DFT results

Formula; Space group; Theory; Result
1T-TaS2; -; rev-vdW-DF2; net magnetization 0.00 Bohr magnetons per atom
Ga4Sb3As; No. 215; r2SCAN+rVV10, with faces that a learned potential relaxed and DFT didn't; E_f (5 nm NP, from slabs relaxed by MLIP, not DFT) -0.082 eV atom⁻¹
CuBa2O3; No. 71; r2SCAN+rVV10; mean atomic volume 16.8 Å3/atom
CoHfGe2; No. 129; r2SCAN; net magnetization 0.00 Bohr magnetons per atom